Calculated properties

DFT-PBEsol run on rhombohedral ordered Sc0.75In0.25N (#166) finished: volume = 11.5 Å³ per atom
mBJ run on cubic bismuth fluoride BiF3 (#225) finished: mean electron mass = 0.69 electron masses